DFT results

rev-vdW-DF2 predicts that TaMo2O8 (space group No. 164) has an electronic density of states near the Fermi level (within about 0.4 eV) of 0.285 states/eV per atom.

AM05 gives NbRu3O8 (space group C2/m) (at 10 GPa) an electronic density of states near the Fermi level (within about 0.4 eV) of 0.682 states/eV per atom.

BLYP gives HfPd6Al (space group No. 38) an electronic density of states near the Fermi level (within about 0.4 eV) of 0.460 states/eV per atom.

r2SCAN+D3(BJ) predicts that AgTe2O5 (space group No. 15) has an electronic density of states near the Fermi level (within about 0.4 eV) of 0.245 states/eV per atom.

HSE12 gives Co4FePtNi12 (space group No. 2) ([100] axis strained uniaxially by -2%) an electronic density of states near the Fermi level (within about 0.4 eV) of 0.178 states/eV per atom, a spin polarisation of the electronic states near the Fermi level of 6.80 % and a maximum local spin moment of 3.401 Bohr magnetons.

HISS gives Fe3B (space group I-42m) (-3% biaxial strain in the (001) plane) an electronic density of states near the Fermi level (within about 0.4 eV) of 0.254 states/eV per atom, a spin polarisation of the electronic states near the Fermi level of -22.42 % and a maximum local spin moment of 2.870 Bohr magnetons.

r2SCAN+rVV10 gives NbMoTe4 (space group P-3m1) (+1% biaxial strain in the (0001) plane) an electronic density of states near the Fermi level (within about 0.4 eV) of 0.429 states/eV per atom, an energy relative to the unstrained structure of 2.087 meV/atom and an average in-plane stress (tensile positive) of 1.342 GPa.

optPBE-vdW gives BaSr3Cd4Bi4S2 (space group No. 38) (remark: doubtful) an electronic density of states near the Fermi level (within about 0.4 eV) of 0.405 states/eV per atom.